Task: estimate the r2SCAN result for a pair of C atoms occupying interstitial sites in Ru [#194] (96-site supercell, 2.45 Å apart, sharing 3 host neighbours, each C beside 6 Ru).
Answer: change in the relaxation volume on pairing -0.1 Å³, largest displacement of a host atom 0.15 Å, Bader charge of C -0.80 e and shortest C-Ru distance 1.96 Å

Task: estimate the r2SCAN result for the interstitial-interstitial B–N complex in Al [#225] (108-site supercell, 4.38 Å apart, sharing no host neighbours, B beside 6 Al, N beside 4 Al).
Answer: change in the relaxation volume on pairing 0.3 Å³, largest displacement of a host atom 0.16 Å, Bader charge of B -3.61 e, shortest B-Al distance 2.12 Å, Bader charge of N -2.46 e and shortest N-Al distance 1.85 Å

Task: estimate the r2SCAN result for the substitutional Ta-Cl pair (both on Cu sites) in Cu [#225] (108-site supercell, 4.01 Å apart, on lattice sites 3.57 Å apart, sharing no host neighbours).
Answer: change in the relaxation volume on pairing 1.0 Å³, largest displacement of a host atom 0.13 Å, Bader charge of Ta 1.15 e, shortest Ta-Cu distance 2.58 Å, displacement of Ta off the lattice site 0.04 Å and Bader charge of Cl -0.60 e

Q: What does r2SCAN give for the interstitial-interstitial C–H complex in Ir [#225] (108-site supercell, 4.70 Å apart, sharing no host neighbours, C beside 6 Ir, H beside 6 Ir)?
A: The change in the relaxation volume on pairing is 0.0 Å³, the largest displacement of a host atom is 0.11 Å, the Bader charge of C is -0.61 e, the shortest C-Ir distance is 2.03 Å, the Bader charge of H is 0.01 e and the shortest H-Ir distance is 1.93 Å.

Q: What does r2SCAN give for the complex of off-centre F_Mo with one O interstitial in Mo [#229] (108-site supercell, 2.58 Å apart, sharing no host neighbours, F beside 4 Mo, O beside 5 Mo)?
A: The change in the relaxation volume on pairing is -0.2 Å³, the largest displacement of a host atom is 0.40 Å, the Bader charge of F is -0.78 e, the shortest F-Mo distance is 2.23 Å, the displacement of F off the lattice site is 1.04 Å and the Bader charge of O is -1.22 e.

Task: estimate the r2SCAN result for the interstitial-interstitial C–N complex in Al2Cu [#140] (θ phase structure, 96-site supercell, 4.95 Å apart, sharing no host neighbours, C beside 4 Al, N beside 4 Al).
Answer: change in the relaxation volume on pairing 0.4 Å³, largest displacement of a host atom 0.20 Å, shortest C-Al distance 1.95 Å and shortest N-Al distance 1.88 Å